Simulation summary

When the reaction CH3CH2OH* → CH3CH2O* + H* on Ru(0001) precovered with 1.9 chd per nm² (1.59 nm² cell, chd: 1,3-cyclohexadiene) is calculated with RPBE//rev-vdW-DF2 (remark: any barrier to entering the layer is left out), the transition-state level on the energy profile, with the gas-phase reactant as zero is 0.92 eV.

We ran optB88-vdW//rev-vdW-DF2 on H2O2* dissociation to OOH* and H* on the Mo(110) surface with 2.3 preadsorbed EtCp ligands per nm² (in-plane cell area 1.75 nm²) (remark: the same calculation in rev-vdW-DF2 missed its lab check on clean surfaces' barriers; any barrier to entering the layer is left out; only an estimate, as no saddle converged; the top lies below the separated reactants or products) and found that its transition-state level on the energy profile, with the gas-phase reactant as zero is -0.59 eV.